Simulation summary

We ran DFT-PBEsol on a random distribution of Pd on the Si sublattice of palladium silicide (P$\bar{6}$2m) (concentration 37% on the silicon sublattice, 12.2 per 100 sites overall) (remark: the lattice partly rebuilt itself on relaxing; a cell changed shape, which a film might not allow) and found that its typical Si–Si NN distance is 3.36 Å, its typical nearest-neighbor distance from Si to Pd is 2.36 Å and its typical Pd–Pd NN distance is 2.67 Å.
We ran DFT-PBEsol on random vacancies on the Si sublattice of cobalt monosilicide (P2$_1$3) (24% Si-site defects, equivalent to 12.0 in every 100 lattice sites, spins initialized ferromagnetically) and found that its typical Si–Si NN distance is 2.63 Å, its typical nearest-neighbor distance from Si to Co is 2.24 Å and its typical Co–Co NN distance is 2.59 Å.
When a random distribution of Si on the Ti sublattice of titanium nitride (Fm$\bar{3}$m) (concentration 24% on the titanium sublattice, 12.0 per 100 sites overall) is calculated with DFT-PBEsol, the typical Si–Si NN distance is 2.86 Å, the typical nearest-neighbor distance from Si to Ti is 2.92 Å, the typical nearest-neighbor distance from Si to N is 1.88 Å, the typical Ti–Ti NN distance is 2.85 Å, the typical nearest-neighbor distance from Ti to N is 2.06 Å and the typical N–N NN distance is 2.67 Å.
When random vacancies on the Si sublattice of dizirconium silicide (I4/mcm) (concentration 19% on the silicon sublattice, 6.2 per 100 sites overall) is calculated with DFT-PBEsol, the typical Si–Si NN distance is 2.61 Å, the typical nearest-neighbor distance from Si to Zr is 2.77 Å and the typical Zr–Zr NN distance is 2.90 Å.
We ran DFT-PBEsol on a random distribution of Si on the Mo sublattice of molybdenum (Im$\bar{3}$m) (12.0 defects per 100 lattice sites) and found that its typical Si–Si NN distance is 3.02 Å, its typical nearest-neighbor distance from Si to Mo is 2.64 Å and its typical Mo–Mo NN distance is 2.65 Å.
When amorphous solid Ta$_2$Si (from a melt-quench simulation) is calculated with DFT-PBEsol (remark: a learned potential made the glass), the typical spacing between each silicon atom and the closest other silicon atom is 2.62 Å, the typical nearest-neighbour distance from Si to Ta is 2.54 Å and the typical spacing between each tantalum atom and the closest other tantalum atom is 2.76 Å.
When a random distribution of Si on the W sublattice of tungsten carbide (P$\bar{6}$m2) (concentration 6% on the tungsten sublattice, 2.9 per 100 sites overall) is calculated with DFT-PBEsol, the typical Si–Si NN distance is 5.26 Å, the typical nearest-neighbor distance from Si to W is 2.76 Å, the typical nearest-neighbor distance from Si to C is 2.13 Å, the typical W–W NN distance is 2.82 Å, the typical nearest-neighbor distance from W to C is 2.17 Å and the typical C–C NN distance is 2.80 Å.
When randomly placed Si vacancies in TiSi (Pnma) (3.1 per 100 lattice sites, or 6% of the Si sites) is calculated with DFT-PBEsol, the typical Si–Si NN distance is 2.38 Å, the typical nearest-neighbor distance from Si to Ti is 2.54 Å and the typical Ti–Ti NN distance is 3.15 Å.
When amorphous solid Ru$_2$Si (from a melt-quench simulation) is calculated with DFT-PBEsol (remark: a learned potential made the glass), the typical spacing between each silicon atom and the closest other silicon atom is 2.74 Å, the typical nearest-neighbour distance from Si to Ru is 2.35 Å and the typical spacing between each ruthenium atom and the closest other ruthenium atom is 2.61 Å.
When a random distribution of Si on the Ta sublattice of tantalum nitride (Fm$\bar{3}$m) (concentration 12% on the tantalum sublattice, 5.8 per 100 sites overall) is calculated with DFT-PBEsol (remark: the perfect host distorts too; many defects may have changed form on relaxing), the typical Si–Si NN distance is 2.87 Å, the typical nearest-neighbor distance from Si to Ta is 2.91 Å, the typical nearest-neighbor distance from Si to N is 1.77 Å, the typical Ta–Ta NN distance is 2.84 Å, the typical nearest-neighbor distance from Ta to N is 2.16 Å and the typical N–N NN distance is 2.76 Å.